When the Ta3GaGe4As(131) surface (space group C2, no. 5) is calculated with DFT (r2SCAN), the surface energy σ is 1.40 J m-2. We ran DFT (r2SCAN) on ScZr3O (space group Pm-3m) and found that its density ρ is 5.90 g/cc, its formation energy ΔEcp relative to the most competing phases is 147 meV atom⁻¹, its cohesive energy per atom is 5.94 eV/atom and its electronic DOS g(EF) is 1.02 per eV per atom. When the Hf2NbC3(10-10) surface (space group P6_3mc, no. 186) is calculated with DFT (r2SCAN), the surface energy σ is 2.21 J m-2. We ran DD-RSH-CAM with spin-orbit coupling on TiSn4Ge3O12 (space group P-1, no. 2) and found that its computed bandgap is 3.51 eV. We ran DFT (r2SCAN) on Gd8Ti4O19 (space group P-1, no. 2) (remark: the magnetic order is undecided) and found that its net magnetic moment μ is 0.00 Bohr magnetons per atom. We ran r²SCAN+rVV10 on CaMg4Se4S (space group I4/m, no. 87) and found that its density ρ is 3.86 g/cc, its formation energy ΔEcp relative to the most competing phases is 30 meV atom⁻¹ and its cohesive energy per atom is 4.00 eV/atom. We ran r²SCAN+rVV10 on Mg2Hg7Se2S7 (space group Imm2, no. 44) and found that its net magnetic moment μ is 0.00 Bohr magnetons per atom. We ran DFT (r2SCAN) on Ba4Sc3O8 (space group I4/mmm) and found that its bulk elastic modulus is 100 GPa. When ZnVO3F (space group Pca21) is calculated with r²SCAN+rVV10, the density ρ is 4.98 g/cc, the formation energy ΔEcp relative to the most competing phases is -2 meV atom⁻¹ and the cohesive energy per atom is 5.11 eV/atom. We ran r²SCAN+rVV10 on Sr2Ta2O7 (space group Cmc21) and found that its heat of formation is -3.38 eV/atom. When KV5O8 (space group C2/m, no. 12) is calculated with DFT (r2SCAN), the heat of formation is -2.53 eV/atom. We ran DFT (r2SCAN) on MgScAlO4 (space group P2/m) and found that its atomic volume is 10.7 Å³ per atom.